Calculated properties

AgCsO2 (space group Pmmm) | TPSS (remark: doubtful) | directional harmonic mean hole mass ⟨1/mh*⟩⁻¹: 1.998 m0
AgGaSe2O8 (space group C2/m), +3.6% uniaxial strain along [001] | hybrid DFT (HSE06) (remark: doubtful: two programs disagree under PBEsol) | directional harmonic mean hole mass ⟨1/mh*⟩⁻¹: 3.528 m0
Ta2AgNaN4 (space group C2), C2 order | DFT (PBEsol) (remark: doubtful: it relaxed to a cell whose proportions differ from the given one's by over 8%) | directional harmonic mean hole mass ⟨1/mh*⟩⁻¹: 1.777 m0 | configurational energy (I-4 ordering taken as zero): 1.078 meV atom⁻¹
Ag2ZnSiTe4 (space group I-4) | vdW-DF-C09 | directional harmonic mean hole mass ⟨1/mh*⟩⁻¹: 0.165 m0 | modulus of rigidity (Hill average): 13.42 GPa | E_VRH: 37.23 GPa | elastic stiffness constant C11: 69.19 GPa | elastic stiffness constant C12: 49.21 GPa
C14H8Se2 (space group P21/c) | r2SCAN+D3(BJ) (remark: doubtful: two programs disagree under rVV10) | directional harmonic mean hole mass ⟨1/mh*⟩⁻¹: 3.392 m0
ICl3 (space group P-1), at 1.5 GPa | r2SCAN+rVV10 | directional harmonic mean hole mass ⟨1/mh*⟩⁻¹: 1.970 m0
Nb2Pt3S8 (space group P-3m1) | r2SCAN+D3(BJ) (remark: doubtful) | directional harmonic mean hole mass ⟨1/mh*⟩⁻¹: 1.861 m0
HfSiO4 (space group I4_1/amd), +0.5% uniaxial strain along [001] | DFT (r2SCAN) (remark: doubtful: two programs disagree under PBEsol) | directional harmonic mean hole mass ⟨1/mh*⟩⁻¹: 2.226 m0
HfSSe (space group P6_3mc) | r2SCAN+rVV10 | directional harmonic mean hole mass ⟨1/mh*⟩⁻¹: 0.336 m0 | modulus of rigidity (Hill average): 22.96 GPa | E_VRH: 56.95 GPa | elastic stiffness constant C11: 138.2 GPa | elastic stiffness constant C12: 28.28 GPa
SnTiZrPb3O9 (space group Cm), -1% biaxial strain in the (010) plane | mBJ | directional harmonic mean hole mass ⟨1/mh*⟩⁻¹: 0.804 m0
C3H5N9 (space group P-1), at 1.5 GPa | r2SCAN+D3(BJ) (remark: doubtful) | directional harmonic mean hole mass ⟨1/mh*⟩⁻¹: 4.746 m0
GaLiGeSe4 (space group I-4) | GAM | directional harmonic mean hole mass ⟨1/mh*⟩⁻¹: 0.562 m0
Zr3SnPb2O9 (space group P4/mmm) | DFT (PBEsol) (remark: doubtful) | directional harmonic mean hole mass ⟨1/mh*⟩⁻¹: 0.455 m0
YInCl6 (space group C2/m) | rev-vdW-DF2 (remark: doubtful) | directional harmonic mean hole mass ⟨1/mh*⟩⁻¹: 1.936 m0
CBr3F3Ge (space group C2/m), on the lattice of CCl3F3Ge | r2SCAN+D3(BJ)-ATM | directional harmonic mean hole mass ⟨1/mh*⟩⁻¹: 1.778 m0
OsCsF6 (space group R-3m), -0.5% uniaxial strain along [1-100] | hybrid DFT (HSE06) (remark: doubtful) | directional harmonic mean hole mass ⟨1/mh*⟩⁻¹: 8.435 m0
HfO2 (space group P4_2/nmc), -0.8% uniaxial strain along [110] | DFT (PBEsol) (remark: doubtful) | directional harmonic mean hole mass ⟨1/mh*⟩⁻¹: 1.244 m0
gamma-glycine (C2H5NO2) (space group P3_1) | rVV10 (remark: doubtful) | directional harmonic mean hole mass ⟨1/mh*⟩⁻¹: 4.946 m0
KAgF2 (space group Pmma) | DFT (PBEsol) | directional harmonic mean hole mass ⟨1/mh*⟩⁻¹: 2.123 m0
C16H4Cl4N4 (space group P-1), +0.5% biaxial strain in the (001) plane | r2SCAN+D3(BJ) (remark: doubtful) | directional harmonic mean hole mass ⟨1/mh*⟩⁻¹: 1.546 m0
In4AlP3Sb2 (space group Imm2) | MS0 | directional harmonic mean hole mass ⟨1/mh*⟩⁻¹: 0.100 m0
Li5HCl4 (space group I4/mmm) | DFT (PBEsol) | directional harmonic mean hole mass ⟨1/mh*⟩⁻¹: 1.644 m0 | modulus of rigidity (Hill average): 23.67 GPa | E_VRH: 57.62 GPa | elastic stiffness constant C11: 70.13 GPa | elastic stiffness constant C12: 15.38 GPa
ZrMnO3 (space group R3c) | DFT (LDA) (remark: doubtful) | directional harmonic mean hole mass ⟨1/mh*⟩⁻¹: 6.124 m0
BiCdCsBr6 (space group P312) | WC (remark: doubtful: it relaxed to a cell whose proportions differ from the given one's by over 8%) | directional harmonic mean hole mass ⟨1/mh*⟩⁻¹: 1.647 m0 | modulus of rigidity (Hill average): 4.30 GPa | elastic stiffness constant C44: 4.32 GPa
monoclinic WMgO4, -1.5% uniaxial strain along [010] | hybrid DFT (HSE06) (remark: doubtful) | directional harmonic mean hole mass ⟨1/mh*⟩⁻¹: 2.249 m0
C6H9BrN2Se2 (space group C2/c) | rVV10 (remark: doubtful) | directional harmonic mean hole mass ⟨1/mh*⟩⁻¹: 2.799 m0
AlInLi2S2TeSe (space group P1) | DFT (r2SCAN) (remark: doubtful) | directional harmonic mean hole mass ⟨1/mh*⟩⁻¹: 1.705 m0
C3H6CrN2O6 (space group P21/m) | SG4 (remark: doubtful) | directional harmonic mean hole mass ⟨1/mh*⟩⁻¹: 5.551 m0